Calculated properties

According to r²SCAN, the (13-3) surface of β-Ga2Se3 in Cc has a γ_surf of 0.46 J/m^2.